Computed values

compound; symmetry; system; theory; conduction band minimum below the vacuum level [eV]
Si3Ge2Sn; P3m1; (11-20) surface, 8.1 Å film, hydrogen-capped; RPBE; 3.21
Sn2S3Se; C2/m; isolated sheet, number of layers: 2; rev-vdW-DF2; 5.50
BiSbTe3; P21/m; isolated sheet, number of layers: 2; DFT-PBEsol; 4.44
Mg4CdO5; Immm; (010) face, t_film = 6.5 Å; DFT-PBEsol; 2.82